Calculated properties

hybrid DFT (HSE06) gives neutral V_Ga (site 1 of 5) in Ga₅Al₃P₅As₃ (space group P1) (simulation box of 32 atoms) (remark: doubtful: a missing or small moment may come from starting with too little spin, or none) a calculated widest DOS gap near the Fermi level EF of 0.230 eV, a calculated energy gap between occupied and unoccupied states of 0.000 eV, a total magnetization of the cell of 0.000 Bohr magnetons and a maximum site-projected spin moment of 0.000 Bohr magnetons. DFT-PBEsol predicts that Ag_Fe (site 2 of 4) in Fe₁₃Ge₃ (space group Pm3̄m) (1 out of 26) has a density of electronic states g(E) within roughly 0.4 eV on either side of the Fermi level of 0.954 states/eV per atom, a spin polarisation in the vicinity of the Fermi level of -7.85 %, a total magnetization of the cell of 47.11 Bohr magnetons and a maximum site-projected spin moment of 2.526 Bohr magnetons. HSE12 predicts that a (100)-oriented surface of Y₅SiSe₅ (space group C2/m) (film thickness 6.1 Å) has an E_vac − EF of 3.5 eV. vdW-DF3-opt1 predicts that neutral V_W (next to 4 Ga and 6 Si) in W₂GaSi₃ (space group P4mm) (24-atom cell, chemical potentials of the pure elements) (remark: doubtful: it includes the strain energy of another functional's geometry) has a formation energy E_f of 2.8 eV. DFT (r2SCAN) predicts that Hf₃Zr₃CoAlIn (space group P6̄) has a mass per unit volume of 9.152 g cm⁻³, an average nearest-neighbor distance ⟨dNN⟩ of 2.767 angstrom, a lattice parameter a of 7.977 angstrom, a c-axis lattice parameter of 3.325 angstrom, a mean separation ⟨d⟩ between indium and its 11 closest neighbors of 3.099 angstrom and a mean separation ⟨d⟩ between aluminum and its 11 closest neighbors of 3.013 angstrom. HISS predicts that a (100)-oriented surface of HfCo₄As₂ (space group P4₂/mnm) (film thickness 3.5 Å) has a density of electronic states g(E) within roughly 0.2 eV on either side of the Fermi level of 0.134 states/eV per atom, a spin polarisation in the vicinity of the Fermi level of 34.49 % and a maximum site-projected spin moment of 2.121 Bohr magnetons. hybrid DFT (HSE06) gives Sb_Pt in Sr₃ZnPtO₆ (space group R3̄c) (1 out of 4) a total magnetization of the cell of 1 Bohr magnetons and a maximum site-projected spin moment of 0.308 Bohr magnetons. HSE03 predicts that Ti4GaC3 (space group P63/mmc) has a density of electronic states g(E) within roughly 0.4 eV on either side of the Fermi level of 0.206 states/eV per atom. rev-vdW-DF2 predicts that neutral V_Se (site 2 of 2) in MgCd₅Se₂Te₄ (space group P3m1) (36-atom cell, chemical potentials of the pure elements) (remark: doubtful: it includes the strain energy of another functional's geometry) has a formation energy E_f of 2.6 eV. DFT-PBEsol predicts that the (110) surface of MgRuIrGe (space group F-43m) (8.5 Å film) has a density of electronic states g(E) within roughly 0.2 eV on either side of the Fermi level of 0.779 states/eV per atom. MS-PBEl predicts that LaLuRh₅B₄ (space group Fmm2) (remark: doubtful: it includes the strain energy of another functional's geometry) has an E_f of -0.7 eV/atom. HSE06+D3(BJ) predicts that Pd_Ta (site 2 of 2) in 4H(b)-TaSe₂ (1 out of 12) has an energy of substitution of 3.0 eV. HSE06+D3(BJ) predicts that neutral Cuᵢ in Zr₂TiS₆ (space group P3̄m1) (simulation box of 36 atoms) has a calculated widest DOS gap near the Fermi level EF of 0.971 eV and a calculated energy gap between occupied and unoccupied states of 0.000 eV. DFT-PBEsol gives neutral V_Co (next to 4 Ni and 8 Pt) in Co₃Pt₄Ni (space group I4/mmm) (simulation box of 32 atoms) a density of electronic states g(E) within roughly 0.4 eV on either side of the Fermi level of 1.210 states/eV per atom, a spin polarisation in the vicinity of the Fermi level of -43.46 %, a total magnetization of the cell of 29.9 Bohr magnetons and a maximum site-projected spin moment of 1.956 Bohr magnetons. DFT (r2SCAN) gives InFeF₃ (space group Pm3̄m) a lattice parameter a of 4.152 angstrom. DFT-PBEsol gives N_O (site 1 of 3) in K₂S₂O₅ (space group P2₁/m) (1 out of 20) a total magnetization of the cell of 1 Bohr magnetons and a maximum site-projected spin moment of 0.121 Bohr magnetons. PET-OMAD-S (machine-learned potential) predicts that the (110) surface of Ti2GaGe3 (space group Amm2) (7.7 Å film) has a surface energy per unit area of 1.4 J/m^2. hybrid DFT (HSE06) gives Ge substituting for P (site 1 of 2) in NaYP2O7 (space group P21) (1 in 8) an energy of substitution of 5.7 eV. hybrid DFT (HSE06) gives KCdCl₃ (space group Imma) a lattice parameter a of 7.313 angstrom, a lattice constant b of 10.20 angstrom and a c-axis lattice parameter of 7.345 angstrom. DFT-PBEsol gives Co_Rh in Cr₂Rh (space group Fd3̄m) (1 out of 8) a density of electronic states g(E) within roughly 0.4 eV on either side of the Fermi level of 0.911 states/eV per atom. DFT-PBEsol predicts that a neutral N vacancy in HfZrN2 (space group P-6m2) (48-atom cell) has a density of electronic states g(E) within roughly 0.4 eV on either side of the Fermi level of 0.280 states/eV per atom. DFT-PBEsol gives the (10-11) surface of Ca4Ga2Al (space group R-3m) (8.7 Å film) a surface energy per unit area of 0.9 J/m^2. DFT-PBEsol predicts that Pb_Al (site 1 of 3) in Hf₂CoAl₈ (space group Cmmm) (1 out of 24) has an energy of substitution of 1.8 eV. hybrid DFT (HSE06) gives a (110)-oriented surface of MoCo₃Al₂ (space group P4/mmm) (film thickness 9.7 Å) an E_vac − EF of 4.6 eV.